Simulation summary

* Ti3ZrBi2P2 (P-6m2), at 10 GPa: HSE06 theoretical band gap 0.00 eV
* NbTe<sub>6</sub>Ti<sub>2</sub> (C2/m): rev-vdW-DF2 density of states within about 0.2 eV of the Fermi level 0.659 states/eV per atom
* GdCo2Ge2 (I4/mmm), +4.5% shear strain between [001] and [100]: WC magnetic moment 0.00 μB per atom
* Ag<sub>2</sub>CdSiTe<sub>4</sub> (I-4), fixed Ag<sub>2</sub>ZnSiTe<sub>4</sub> cell: HSE06 mean distance to the nearest neighbour 2.600 Å, mean distance from the Cd site to its 4 nearest neighbours 2.781 Å
* FePd<sub>2</sub>Se<sub>2</sub> (Ibam), -0.8% [010] uniaxial strain: r²SCAN (remark: doubtful) energy relative to the unstrained cell 0.187 meV/atom, uniaxial stress, positive in tension -0.448 GPa
* Fe<sub>2</sub>Pt<sub>4</sub>S<sub>3</sub>Se (Cm): r²SCAN formation energy -0.10 eV per atom
* Ag<sub>2</sub>GaMnSe<sub>4</sub> (Aem2): r²SCAN density of states within about 0.4 eV of the Fermi level 0.359 states/eV per atom, spin polarisation near the Fermi level 55.65 %, largest spin moment on one atom 4.159 μB
* NV<sub>6</sub>Zn<sub>2</sub> (P4/mmm), fixed Ni<sub>6</sub>Zn<sub>2</sub>N cell: r²SCAN density of states within about 0.2 eV of the Fermi level 0.699 states/eV per atom